We ran DFT (PBE) on monoclinic Pt3Cd3SnSb (space group Pm) (biaxial ε_∥ = -1%, (100) plane) and found that its energy relative to the unstrained cell is 1.330 meV/atom and its mean in-plane stress, positive in tension is -0.929 GPa.
We ran DFT (PBE) on rhombohedral GaScO3 (space group R3c) (under uniaxial strain of -1.6% in the [11-20] direction) and found that its energy relative to the unstrained cell is 1.877 meV/atom and its uniaxial stress, positive in tension is -3.234 GPa.